compound & symmetry & functional & remark & result \\
\hline
Ti3VC4 & Cmmm & r²SCAN & - & phonon entropy at 50 K 1.6 J/(mol K) \\
Pt$_{4}$RbO$_{8}$ & No. 166 & HSE & - & calculated bandgap energy 0.26 eV \\
UAgTlSe$_{3}$ & No. 63 & r²SCAN+rVV10 & - & thallium 6s band centre (filled states only, valence band top at zero) -5.07 eV; silver 4d band centre (filled states only, valence band top at zero) -4.57 eV \\
junitoite (CaZn$_{2}$Si$_{2}$O$_{7}$·H$_{2}$O) & - & r²SCAN & signs depend on the cell's orientation & electro-optic tensor element r$_{23}$ -0.04 pm/V; electro-optic tensor element r$_{51}$ 0.03 pm/V \\